r²SCAN run on B2SO6 (Ibam, #72) finished: volume = 9.6 Å³/atom
r²SCAN run on Sc4Zn3Sn (R-3m, #166) finished: elastic constant (C11) = 162 GPa, elastic constant (C12) = 50.4 GPa, elastic constant (C13) = 32.6 GPa, elastic constant (C33) = 162 GPa, elastic constant (C44) = 37.6 GPa, elastic constant (C14) = -26.2 GPa
r2SCAN+rVV10 run on Ca3P (Pnma, #62) finished: mean Bader basin volume (Ca) = 20.1 Å³, mean Bader basin volume (P) = 43.5 Å³
r²SCAN run on CaAl4Si2O10(OH)2 (Cc, #9) finished: shear modulus = 63.7 GPa, Young's modulus = 160 GPa, Poisson ratio = 0.26, density = 3.08 g/cm³, hydrostatic bulk modulus = 110 GPa, universal anisotropy index = 0.24 [experiment: density 3.1 g/cm³ (margarite, printed as specific gravity)]
r²SCAN run on SrCaRh2Si2 (P4mm, #99) finished: colour CIELAB (L*) = 74, colour CIELAB (a*) = 1, colour CIELAB (b*) = 15, colour CIELAB (C*) = 15
r2SCAN+rVV10 run on C36H42Cr (C2, #5) finished: magnetic moment = 0.03 μB/atom
r2SCAN+rVV10 run on DyHBr2 (R3m, #160) finished: electron effective mass = 1.10 m_e
r2SCAN shifted to the HSE06 gap run on AgAlCr4Se8 (F-43m, #216) finished: refractive index at long wavelengths = 3.09, electronic permittivity = 9.52, refractive index at 589 nm = 3.88, onset of direct absorption at 1 per μm = 1.77 eV, theoretical onset above band gap = 0.42 eV, onset of direct absorption at 10 per μm = 1.94 eV